PtSn2NbTe2Se6 (P-1) by rev-vdW-DF2 (remark: doubtful: the cell and its end members may not have kept one structure) => excess enthalpy over a mechanical mixture of P2/m NbSn2PtTe8 and P2/m NbSn2PtSe8 4.730 meV per atom